Within r²SCAN, an iron-on-ruthenium substitution (Fe_{Ru}) in RuTa3 [Fm-3m] (sublattice concentration 1/8) is found to have a substitution energy of 1.59 eV. Within LDA, the (10-10) face of PbYbZn [P63mc] (4.1 Å thin film) (remark: doubtful) is found to have a density of states within about 0.2 eV of the Fermi level of 0.633 states/eV per atom. Within PBEsol+SOC, Ge2LuMn2 [I4/mmm] is found to have a magnetic moment of 0.76 μB/atom. AuV [P21/m] was studied in r²SCAN, where its transverse speed of sound in a polycrystal equals 1.110 km/s and its elastic Debye temperature equals 151.1 K. A neutral In vacancy (next to 4 P) in In5N2P2Sb [I-4m2] (30-atom cell, from the pure elements) was studied in MACE-MPA-0 (machine-learned potential), where its formation energy equals 2.46 eV. Within HSE06, Cd2In3P3Se3Zn [Cm] is found to have a calculated band gap of 1.50 eV. Within SCAN, ordered Ta0.5Nb0.5As0.75P1.25 [P1] (remark: doubtful: it includes the strain energy of another functional's geometry) is found to have a formation energy of -0.64 eV/atom. Within HSE06, ordered Nb5Mo0.5W0.5 [C2/m] (remark: doubtful: it includes the strain energy of another functional's geometry) is found to have an energy of mixing from Nb5Mo and Nb5W in the P-3m1 structure of -0.474 meV/atom. Cu substituting for Pt (next to 12 Pt) in MgPt7 [Fm-3m] (1 in 28) was studied in LDA (remark: doubtful: it includes the strain energy of another functional's geometry), where its substitution energy equals 0.13 eV. Within r²SCAN, CoGa7N8 [Fmmm] (short dopant–dopant distance) is found to have an interaction energy of the pair (negative for attraction) of -0.026 eV. A neutral titanium-site vacancy (V_{Ti}) (site 1 of 3) in NbRu6Ta2Ti3 [P4mm] (24-atom simulation cell) was studied in GGA-PBEsol, where its density of states within about 0.4 eV of the Fermi level equals 0.593 states/eV per atom. Within PET-OMat-S (machine-learned potential), the (0001) face of Au2CuZn4 [R-3m] (20.4 Å thin film) is found to have a surface energy of 0.70 J/m2. Within GGA-PBEsol, a silver-on-copper substitution (Ag_{Cu}) (next to 2 Al, 8 Cu and 2 Ni) in AlCu6Ni [P4/mmm] (sublattice concentration 1/24) is found to have a density of states within about 0.4 eV of the Fermi level of 0.381 states/eV per atom. Within GGA-PBEsol, the (110) face of Bi2CaO4 [Fdd2] (8.2 Å thin film) is found to have a mean distance to the nearest neighbour of 2.108 Å, a distance between the film's outermost nuclei of 8.287 Å and a shortest distance between two atoms of 1.979 Å. A neutral Au-on-Pd antisite in Pd2Au5Zn [Pbam] (32-atom cell) was studied in r²SCAN, where its mean outward shift of the defect site's first shell of neighbours equals 0.028 Å and its largest shift of a host atom equals 0.074 Å. Ge2NbTi2 [P4/mbm] was studied in GGA-PBEsol, where its density of states within about 0.4 eV of the Fermi level equals 0.536 states/eV per atom. Pb7S3Se4 [C2/m] was studied in PET-OMAD-S (machine-learned potential), where its formation energy equals -0.53 eV/atom. Within rev-vdW-DF2, an arsenic-on-selenium substitution (As_{Se}) (next to 1 Nb and 2 Zr) in a sheet of NbSe6Zr2 (sublattice concentration 1/18) (remark: doubtful) is found to have a density of states within about 0.4 eV of the Fermi level of 0.361 states/eV per atom. Within HSE06, the (110) face of AgPd2V [P4/mmm] (3.9 Å thin film) (remark: doubtful: it includes the strain energy of another functional's geometry) is found to have a surface energy of 1.09 J/m2. Within GGA-PBEsol, Co substituting for Ir in LaIrO4 [P21/c] (1 in 4) (remark: doubtful: the cell isn't fully relaxed) is found to have a density of states within about 0.4 eV of the Fermi level of 0.645 states/eV per atom, a spin polarisation near the Fermi level of -5.84 %, a net spin moment of the cell of 0.646 μB and a largest spin moment on one atom of 0.741 μB. The (10-10) face of Al3CoTa2 [P63/mmc] (4.4 Å thin film) was studied in r²SCAN (remark: doubtful), where its surface energy equals 2.28 J/m2. Au3In [Pm-3m] was studied in r²SCAN, where its lattice constant a equals 4.191 Å. The (010) face of BiO8SbSc2 [Cmmm] (10.4 Å thin film) was studied in HISS, where its calculated smallest direct gap equals 3.067 eV. Mn2O6Pb [P-31m] was studied in HSE06 (remark: not the ground state), where its largest spin moment on one atom equals 2.880 μB. The (100) face of AuRb3Sn4 [Pmmn] (7.1 Å thin film) was studied in HISS, where its ionization potential equals 3.34 eV. The (11-20) face of GeS2Sc3 [P-3m1] (5.6 Å thin film) was studied in r²SCAN, where its calculated band gap equals 0.00 eV. The (100) face of Co3Ni2O8 [C2/m] (8.9 Å thin film) was studied in GGA-PBEsol, where its magnetic moment equals 0.08 μB/atom. A neutral titanium-site vacancy (V_{Ti}) in TiS2 (titanium disulphide) [I4/m] (36-atom simulation cell) was studied in HSE06, where its calculated widest gap near the Fermi level equals 1.425 eV and its calculated gap between filled and empty levels equals 1.425 eV. As measured, undoped TiS2 (1T, P-3m1) has a band gap of 0.17 eV. Within HSE06, the (111) face of GaPu3 [Pm-3m] (5.1 Å thin film) (remark: not the ground state; doubtful: it includes the strain energy of another functional's geometry) is found to have a surface energy of 0.72 J/m2. The (101) face of GaPtSi [P4/nmm] (10.1 Å thin film) was studied in rev-vdW-DF2 (remark: doubtful), where its density of states within about 0.2 eV of the Fermi level equals 0.468 states/eV per atom. Within GAM, Ag substituting for Au in Pd3Au2In3 [P63/mcm] (1 in 8) is found to have a substitution energy of 0.01 eV. Within r²SCAN, a neutral Pd-on-Ru antisite in Nb2RuPd5 [Pbam] (32-atom cell, from the pure elements) is found to have a formation energy of 0.47 eV.